IrP2O5 [P321, #150] by r2SCAN+rVV10 -> net magnetic moment 0.00 μB per atom
La3MoAs5 [P63/m, #176] by r2SCAN+rVV10 -> density 7.07 g/cm³, energy above competing phases 84 meV/atom, cohesive energy 5.01 eV/atom, states at Fermi level 0.56 per eV per atom
NbAl2C3 [P-3m1, #164] by r2SCAN+rVV10 -> density 4.50 g/cm³, energy above competing phases 77 meV/atom, cohesive energy 6.51 eV/atom, states at Fermi level 0.13 per eV per atom
Nd4Cu5O11 [C2/m, #12] by r2SCAN+U -> shear modulus 50 GPa, Young's modulus 134 GPa
Sm5Co7BH9 [P4/nmm, #129] by DFT (r2SCAN) -> bulk modulus 94 GPa
Zr2TiN2 [C2/m, #12] by anisotropic Eliashberg theory in r2SCAN -> superconducting temperature by anisotropic Eliashberg theory in r2SCAN 0.3 K
Ti8ReFe7 [Pm-3m, #221] by DFT (r2SCAN) -> formation energy -0.24 eV per atom
Ti8RuCu2Te [P-1, #2] by HSE06+D3 -> net magnetic moment 0.00 μB per atom
Sr3CoTaO7 [I4mm] by r2SCAN+U -> density 6.27 g/cm³, energy above competing phases 40 meV/atom
ThTe2 [Pnma, #62], share: 20 by HSE06 with 20% exact exchange -> band gap by HSE06 with 20% exact exchange 0.42 eV
InSbO3 [P41, #76] by r2SCAN+rVV10 -> volume 15.5 Å³ per atom
K2FeTe2 [Ibam, #72] by DFT (r2SCAN) -> net magnetic moment 0.00 μB per atom
Sc4B3Bi [P-6m2] by DFT (r2SCAN) -> volume 16.6 Å³ per atom
Co2NbTe6 [P63/mmc, #194] by DFT (r2SCAN) -> density 7.22 g/cm³, energy above competing phases 18 meV/atom, cohesive energy 3.55 eV/atom, states at Fermi level 0.53 per eV per atom
Zn2Nb2Se5 [P-3m1, #164] by r2SCAN+rVV10 -> net magnetic moment 0.00 μB per atom
Zn4MoN4 [Pmn21, #31] by DFT (r2SCAN) -> volume 13.1 Å³ per atom